[r2SCAN meta-GGA] tetragonal InTaO₄ (indium orthotantalate) (I4₁md): highest longitudinal-optic (LO) polar mode frequency = 827 1/cm
[r2SCAN meta-GGA] hexagonal MgNH (magnesium imide) (P6/m): E_form = -0.74 eV/atom
[r2SCAN meta-GGA] cubic Tb₃Au₃Sb₄ (I4̄3d): phonon free energy Fph(50 K) = 18 meV per atom, phonon free energy Fph(100 K) = 10 meV per atom, phonon free energy Fph(200 K) = -19 meV per atom, phonon free energy Fph(298 K) = -60 meV per atom, phonon free energy Fph(600 K) = -231 meV per atom, phonon free energy Fph(1000 K) = -517 meV per atom
[r2SCAN meta-GGA] monoclinic AuGeAs (C2): lattice dilation term of the bandgap temperature coefficient at 300 K = -0.04 meV/K, implicit (lattice dilation) part of the zero-point bandgap correction = -12 meV, thermal expansion (TE) correction to the static-lattice bandgap at 300 K = -16 meV
[r2SCAN meta-GGA] monoclinic GaAl₂N₃ (Cm): Ga a-axis RMS displacement at 298 K = 0.056 angstrom, rms displacement u_rms of Ga along [010] at T = 298 K = 0.055 angstrom, square root of the c-axis mean-square displacement (MSD) of Ga at 298 K = 0.056 angstrom, Al a-axis RMS displacement at 298 K = 0.057 angstrom, rms displacement u_rms of Al along [010] at T = 298 K = 0.055 angstrom, square root of the c-axis mean-square displacement (MSD) of Al at 298 K = 0.056 angstrom
[r2SCAN meta-GGA] BaCdO2 (Pnma), at 300 K: phonon frequency below which 50% of the heat is carried = 52 1/cm, phonon frequency below which 90% of the heat is carried = 128 1/cm
[r²SCAN + spin-orbit coupling] MoAlB MAB phase (remark: The undoped crystal's own electrons and holes change the coefficient by 10 μV/K or more up to 10²¹ per cm³ at 300 K, up to 10²¹ at 600 K and up to 10²¹ at 900 K, and the second set's often at heavier doping and lower temperature too. Those values, of which some even have their sign reversed, hang on the overlap, and on giving electrons and holes the same relaxation time. r2SCAN can close a real gap. HSE06 gives these bands no gap): ratio of electrical conductivity to relaxation time at 300 K without doping = 190 ×10¹⁸ per Ω m s, ratio of electrical conductivity to relaxation time at 600 K without doping = 190 ×10¹⁸ per Ω m s, ratio of electrical conductivity to relaxation time at 900 K without doping = 190 ×10¹⁸ per Ω m s
[r²SCAN + spin-orbit coupling] monoclinic AgAuS (P2₁/m), p-type transport (remark: The undoped crystal's own electrons and holes change the coefficient by 10 μV/K or more up to 10¹⁸ per cm³ at 600 K and up to 10¹⁹ at 900 K, and the second set's often at heavier doping and lower temperature too. Those values, of which some even have their sign reversed, hang on the gap, and on giving electrons and holes the same relaxation time. r2SCAN usually makes a gap too narrow. HSE06 gives these bands a gap of 0.75 eV): highest power factor normalised by the relaxation time at 300 K = 6.7 ×10¹⁰ W/(m K² s), highest power factor normalised by the relaxation time at 600 K = 19 ×10¹⁰ W/(m K² s), highest power factor normalised by the relaxation time at 900 K = 36 ×10¹⁰ W/(m K² s)